Computed values

formula; system; theory; remark; Mo 3d5/2 core-level binding energy relative to EF (calibrated against one experimental peak) [eV]; ΔEB(Mo 3d5/2) relative to the substrate line [eV]; initial-state contribution to the substrate-referenced molybdenum 3d5/2 binding-energy shift [eV]; Mo 3d5/2 final-state shift vs. the substrate line [eV]
0.5 ML O(3-fold hollow)/Mo(110)-(2×1); "surface Mo atom (bonded to O and 10 Mo, and to S of the adsorbate; 1.1 Å below the adsorbate-free surface's top heavy atom) beside reacted EtSH (split into C2H5S (on Mo) and H (on Mo)), surface concentration Γ = 0.89 nm⁻²"; r2SCAN ΔSCF on r2SCAN+rVV10 geometries; "its lab check passed, but had no case like this; other products may be lower"; 228.11; 0.21; 0.31; -0.10